Computed values

## short-circuited Pt(001)/BaTiO$_3$(001)/Pt(001) capacitor with a tetragonal P4mm film, 17 cation planes thick, ending in TiO2, fcc Pt strained to fit the film, abrupt single-domain model, with Nb in place of all the outermost cations at its top interface, polarized toward the top interface, reached by spontaneous reversal from the opposite polarity
PBEsol on r²SCAN+rVV10 geometries results
remark: not checked against measurements
out-of-plane electric field in the film (negative if it opposes the polarization): 0.6 MV/cm

## hydroxylated α-Al$_2$O$_3$(0001) surface with 15.3 nm⁻² of bridging OH, reaction O-H* + Ta(OEt)5 → O-Ta(OEt)4* + EtOH (first ligand exchange), A$_{cell}$ = 1.37 nm²
r²SCAN+rVV10 results
remark: crowded by its periodic images
H-O distance at the transition state (a bond that the reaction forms): 1.67 Å
Ta-O distance at the transition state (a bond that the reaction forms): 2.07 Å
O-H distance at the transition state (a bond that the reaction breaks): 0.99 Å
Ta-O distance at the transition state (a bond that the reaction breaks): 2.02 Å
lower bound on the transition state's imaginary frequency: 1084 cm-1

## amorphous indium gallium oxide with an atomic In:Ga ratio of 2:1, Ga atom (bonded to 4 O at 1.84 to 1.90 Å), non-defective cell, melt-quench realization 5
HSE06 on r²SCAN geometries results
remark: such values missed their lab check; a learned potential made the glass
quadrupole coupling C_Q of ⁷¹Ga: 16.6 MHz

## amorphous Al2O3 on amorphous InGaZn4O7, O atom (bonded to 2 Al at 1.77 to 1.82 Å and 1 In at 2.32 Å; bonded to the added In; 1.8 Å into the amorphous Al2O3 from the interface) at In on Al's site (charge 0; 2.1 Å into the amorphous Al2O3 from the interface) in a stack
HSE06 hybrid DFT results
remark: one small model of the interface
intrinsic-atomic-orbital (IAO) charge of O (ground state): -0.91 e